DFT results

[r2SCAN on HSE06 geometries] alpha-Al2O3 (R-3c), Ru on Al's site, charge +1, spin 1, about C1 symmetry, nucleus: O with 3 Al at 1.86 to 2.02 Å and 1 Ru at 1.95 Å, 1.95 Å from the atom with the most spin (remark: in a test radical the isotropic part was over 25% off the all-electron value): a_iso(¹⁷O) = -6.48 MHz, axial component of the ¹⁷O hyperfine tensor, (A∥ − A_iso)/2 = 3.96 MHz
[DD-PBE0 on HSE06 geometries] monoclinic HfO2 (P21/c), Ti on Hf's site next to interstitial O, charge +1, spin 1/2, about C1 symmetry, nucleus: O with 1 O at 1.36 Å and 3 Hf at 2.17 to 2.75 Å, part of the defect and with the most spin: a_iso(¹⁷O) = -41.9 MHz, axial component of the ¹⁷O hyperfine tensor, (A∥ − A_iso)/2 = -100 MHz, site spin magnetisation (Voronoi-cell integration) = 0.540 electrons
[DFT-HSE06] monoclinic ZrO2 (P21/c), Pt on Zr's site, charge +2, spin 1, about C1 symmetry, nucleus: O with 1 Pt at 1.96 Å and 2 Zr at 2.36 to 2.42 Å, with the most spin (remark: a lower, rearranged state exists): a_iso(¹⁷O) = -28.0 MHz, axial component of the ¹⁷O hyperfine tensor, (A∥ − A_iso)/2 = -58.2 MHz, electric quadrupole interaction constant eQV_zz/h of O-17 = 11.4 MHz, ηQ = 0.81, site spin magnetisation (Voronoi-cell integration) = 0.772 electrons, PAW-sphere s spin population of the atom = 0.012 electrons
[DFT-HSE06] β-Ga2O3 (C2/m), Sn on Ga's site next to interstitial O, charge 0, spin 1/2, on the Ga site with 6 O at a mean 2.00 Å, about C1 symmetry, nucleus: O with 2 Ga at 1.86 to 1.91 Å, 1 Sn at 2.05 Å and 1 O at 2.11 Å, 2.11 Å from the atom with the most spin (remark: this charge is never the stable one): a_iso(¹⁷O) = -43.7 MHz, axial component of the ¹⁷O hyperfine tensor, (A∥ − A_iso)/2 = -38.5 MHz, electric quadrupole interaction constant eQV_zz/h of O-17 = 2.24 MHz, ηQ = 0.64, site spin magnetisation (Voronoi-cell integration) = 0.208 electrons, PAW-sphere s spin population of the atom = 0.007 electrons